With r2SCAN+rVV10, we obtain for K4ThPu3S8 (space group R-3m) a m(Th) of 0.05 μB and a m(Pu) of 4.94 μB.